First-principles data

compound, space group, system, method, remark, result
AgOsSc2, "P4/mmm, tetragonal", -, RPA@PBEsol, doubtful: it includes the strain energy of another functional's geometry, formation enthalpy -0.41 eV per atom
Co2YAs2, "I4/mmm, tetragonal", -, DFT (r2SCAN), -, formation enthalpy -0.74 eV per atom
Ba2LiAg3Al4, P-4m2, -, DFT (PBEsol), -, reflectance R at λ = 589 nm 61.15 %; refractive index at 589 nm 1.688; imaginary refractive index (589 nm) 3.186; refractive index at 193 nm 0.782; imaginary refractive index (193 nm) 1.581
SiGe, "P-6m2, hexagonal", (10-10)-plane biaxial strain: -1.5%, DFT (r2SCAN), -, directionally averaged hole effective mass (harmonic mean) 0.198 mₑ; E_strain 6.460 meV/atom; mean biaxial stress (tension positive) -3.171 GPa
Zn4Pb4S7Se, "P3m1, trigonal", -, r2SCAN+rVV10, -, volume 26.1 Å3/atom
NpOs2, Fd-3m, -, MACE-MPA-0 (machine-learned potential), -, Hill-averaged shear modulus GH 44.21 GPa; Hill-averaged Young's modulus 125.5 GPa; polycrystalline Poisson's ratio ν (Hill average) 0.419; longitudinal sound velocity vl (polycrystalline) 4.050 km s⁻¹; polycrystalline shear wave velocity 1.515 km s⁻¹; elastic Debye temperature θD 196.3 K
Zr2RuCo, R-3m, -, PBEsol+DMFT, not the ground state, maximum PM-phase persistent d-shell moment 0.684 μB; instantaneous d-shell moment (maximum over sites) 1.538 μB; effective mass enhancement 1.911
PtOsCaSi2, "I-4m2, tetragonal", -, DFT (r2SCAN), -, volume 17.0 Å3/atom
Y6IrO12, R-3, +3% uniaxial strain along [0001], hybrid DFT (HSE06), -, magnetization M 0.16 μB/atom
W2TaHfSi4C8, "Cm, monoclinic", -, DFT (LDA), -, density of states N(E) averaged over approximately EF ± 0.4 eV 0.331 states/eV per atom
Pt6V2B, "Fm-3m, cubic", -, DFT (r2SCAN), -, volume 14.5 Å3/atom
MoNb3C2N2, "P3m1, trigonal", -, SCAN, -, reflectance R at λ = 589 nm 46.76 %; refractive index at 589 nm 4.176; imaginary refractive index (589 nm) 2.141; refractive index at 193 nm 2.195; imaginary refractive index (193 nm) 2.298
MnSTe, F-43m, -, vdW-DF-cx, -, frequency of the lowest Γ-point optical mode (negative values denote imaginary frequencies) 105.0 cm^-1
AlAsSe, "P21/m, monoclinic", -, MS2, -, calculated energy gap 1.31 eV
TiSSe, I212121, -, DFT (r2SCAN), -, volume 27.7 Å3/atom
GaPd9Sc2, "P4/mmm, tetragonal", -, DFT (PBEsol), -, volume 15.0 Å3/atom